DFT results

Within DFT-PBEsol, Ca3Au2Zn2Sb4 (P-3m1) (-2.4% biaxial strain in the (0001) plane) is found to have a near-Fermi-level density of states (DOS, window half-width ≈ 0.4 eV) of 0.170 states/eV per atom, a ΔE vs. the undeformed cell of 13.98 meV per atom and a half-trace of the in-plane stress tensor (compression negative) of -3.720 GPa. Within DFT-r2SCAN, Hg₆Se₅Te (P3̄m1, trigonal) (remark: doubtful) is found to have a near-Fermi-level density of states (DOS, window half-width ≈ 0.4 eV) of 0.390 states/eV per atom. Ni₆Nb₇ mu phase was studied in DFT-PBEsol, where its near-Fermi-level density of states (DOS, window half-width ≈ 0.4 eV) equals 1.012 states/eV per atom. lead tin mercury selenide (PbSn₄HgSe₆) (P2/m, monoclinic) was studied in DFT-r2SCAN, where its near-Fermi-level density of states (DOS, window half-width ≈ 0.4 eV) equals 0.225 states/eV per atom. uranium tungsten boride (UWB₄) (Cmmm, orthorhombic) (biaxially strained by +2% in the (001) plane) was studied in AM05+SOC, where its near-Fermi-level density of states (DOS, window half-width ≈ 0.4 eV) equals 0.829 states/eV per atom and its largest single-atom μ_orb (magnitude) equals 0.429 Bohr magnetons. Within optPBE-vdW, TaSn3S4Te4 (Pm) is found to have a near-Fermi-level density of states (DOS, window half-width ≈ 0.4 eV) of 0.317 states/eV per atom. titanium zirconium carbide (TiZr₅C₆) (C2/m, monoclinic) was studied in DFT-HSE06, where its near-Fermi-level density of states (DOS, window half-width ≈ 0.4 eV) equals 0.106 states/eV per atom. Within DFT-r2SCAN, sodium lithium copper fluoride (NaLiCuF₆) (P3̄1m, trigonal) is found to have a near-Fermi-level density of states (DOS, window half-width ≈ 0.4 eV) of 0.417 states/eV per atom, a degree of spin polarisation around EF of -2.99 % and a highest spin magnetic moment among all atomic sites of 1.079 Bohr magnetons. Within DFT-PBEsol, SrCaIr₃Rh intermetallic (R3m, rhombohedral) is found to have a near-Fermi-level density of states (DOS, window half-width ≈ 0.4 eV) of 0.991 states/eV per atom. Rh2CoBi (I4/mmm) (spins parallel) was studied in SCAN+rVV10, where its near-Fermi-level density of states (DOS, window half-width ≈ 0.4 eV) equals 0.357 states/eV per atom, its degree of spin polarisation around EF equals 9.59 % and its highest spin magnetic moment among all atomic sites equals 2.028 Bohr magnetons. zirconium titanium tantalum sulfide (Zr₂TiTaS₈) (P3̄m1, trigonal) was studied in PBEsol+SOC, where its near-Fermi-level density of states (DOS, window half-width ≈ 0.4 eV) equals 0.310 states/eV per atom. Within DFT-PBEsol, vanadium oxide (VO₂) (Pa3̄, cubic) (fixed SnO₂ cell) is found to have a near-Fermi-level density of states (DOS, window half-width ≈ 0.4 eV) of 0.743 states/eV per atom, a degree of spin polarisation around EF of 99.87 % and a highest spin magnetic moment among all atomic sites of 1.077 Bohr magnetons.